formula; functional; remark; result
isolated Ti adatom at the A step of stepped Re(0001) (square microfacet); transition-state theory on RPBE with r2SCAN+rVV10's prefactor; the same calculation in r2SCAN+rVV10 missed its lab check on barriers; "rate per path of hopping along the step's foot (25 °C) 1.1e+07 s⁻¹; rate per path of hopping along the step's foot (100 °C) 1.5e+08 s⁻¹; rate per path of hopping along the step's foot (250 °C) 3e+09 s⁻¹; rate per path of hopping along the step's foot (400 °C) 1.6e+10 s⁻¹"
Au/Zn(0001) (single adatom, B step, triangular microfacet); transition-state theory on RPBE with r2SCAN+rVV10's prefactor; "the same calculation in r2SCAN+rVV10 missed its lab check on barriers; the adatom is metastable, as it's lower once it enters or rearranges the surface"; "rate per path of hopping along the step's foot (25 °C) 2.5e+06 s⁻¹; rate per path of hopping along the step's foot (100 °C) 3.8e+07 s⁻¹; rate per path of hopping along the step's foot (250 °C) 8.3e+08 s⁻¹; rate per path of hopping along the step's foot (400 °C) 4.6e+09 s⁻¹"
isolated Hf adatom at the A step of stepped Ir(111) (square microfacet); transition-state theory on r2SCAN+rVV10; this method missed its lab check on barriers; "rate per path of hopping along the step's foot (25 °C) 9.2 s⁻¹; rate per path of hopping along the step's foot (100 °C) 1800 s⁻¹; rate per path of hopping along the step's foot (250 °C) 760000 s⁻¹; rate per path of hopping along the step's foot (400 °C) 2.1e+07 s⁻¹"
Sn/Au(111) (single adatom, B step, triangular microfacet); transition-state theory on r2SCAN+rVV10; this method missed its lab check on barriers; "rate per path of hopping along the step's foot (25 °C) 5.1e+06 s⁻¹; rate per path of hopping along the step's foot (100 °C) 6.4e+07 s⁻¹; rate per path of hopping along the step's foot (250 °C) 1.1e+09 s⁻¹; rate per path of hopping along the step's foot (400 °C) 5.7e+09 s⁻¹"
Pd/Hf(0001) (single adatom, B step, triangular microfacet); transition-state theory on r2SCAN+rVV10 with PBEsol's prefactor; "this method missed its lab check on barriers; the slab's magnetism may be an artefact; only a scale, as the barrier is under 3 kT"; rate per path of hopping along the step's foot (400 °C) 7.3e+10 s⁻¹
a single Au adatom at a B step (with a triangular microfacet) of Ti(0001); transition-state theory on RPBE with PBEsol's prefactor; the same calculation in r2SCAN+rVV10 missed its lab check on barriers; "rate per path of hopping along the step's foot (25 °C) 2.3e+08 s⁻¹; rate per path of hopping along the step's foot (100 °C) 1.2e+09 s⁻¹; rate per path of hopping along the step's foot (250 °C) 8.4e+09 s⁻¹; rate per path of hopping along the step's foot (400 °C) 2.5e+10 s⁻¹"